First-principles data

Formula	Space group	Functional	Remark	Formation energy per atom [eV/atom]
SbSe2F	P42/mmc	PBEsol	-	-0.13
Ba3Pb3Nb4S16	C2/m	PBE	-	-1.18
Ru2Si	Pnma	r2SCAN	doubtful: it includes the strain energy of another functional's geometry	-0.40
NbWS4	P-6m2	PBE+D3(BJ)	-	-1.04